DFT results

samarium hydroxide sulfate (Sm(SO4)(OH)) in P21/c, no. 14 (for T = 300 K) was studied in DFT-r2SCAN, where its median mean free path Λ of thermal energy carriers equals 17 nm, its median heat-carrier speed equals 2.9 km s⁻¹ and its median lifetime of heat-carrying phonons equals 5.1 ps.